Simulation summary

Formula  Space group  Functional  Result
Se8IBr  #1  optB86b-vdW  lattice energy 287.5 kJ/mol
PdTe2I6  #2  r2SCAN+rVV10  density 5.33 g/cm³; energy above competing phases 21 meV/atom; cohesive energy 2.19 eV/atom